According to DFT (PBEsol), YRu in R-3m has a bulk modulus of 108 GPa.

According to PET-OMat-S (machine-learned potential), Au5Ni4 in C2/m has a bulk modulus of 159 GPa.

At the r2SCAN meta-GGA level, HfZrSbP in P-6m2 (fixed HfZrAsP cell) shows a bulk modulus of 178 GPa.

According to r2SCAN meta-GGA, Cr3Ru in Pm-3n (on the lattice of Cr3Co) has a bulk modulus of 397 GPa.

At the DFT (PBEsol) level, Fe2CoNi in P4/mmm shows a bulk modulus of 180 GPa.

According to DFT-LDA, C15 NpOs2 has a bulk modulus of 263 GPa.

According to MACE-MPA-0 (machine-learned potential), BaGaP2O8 in C2/m has a bulk modulus of 62 GPa.

According to MACE-MPA-0 (machine-learned potential), NbWRuCo5 in Pmm2 has a bulk modulus of 252 GPa.

At the SevenNet-l3i5 (machine-learned potential) level, SrSbO3 in C2/m shows a bulk modulus of 121 GPa.

According to DFT (PBEsol), FePd4Ni4 in C2/m has a bulk modulus of 209 GPa.

According to LDA+U, Cs2LiRhF6 in P-3m1 has a bulk modulus of 42 GPa.

At the PET-OMat-S (machine-learned potential) level, Ba2AuP in R3m shows a bulk modulus of 25 GPa.

At the DFT (PBEsol) level, Ti5Co4Al in P4/mmm shows a bulk modulus of 156 GPa.

According to rVV10, C6H8I4Hg2N2 in P-1 has a bulk modulus of 12 GPa.

At the MACE-MPA-0 (machine-learned potential) level, In2GaPAs2 in Imm2 shows a bulk modulus of 59 GPa.

At the HSE06 hybrid DFT level, MgIrRuCoC in Pmmm shows a bulk modulus of 251 GPa.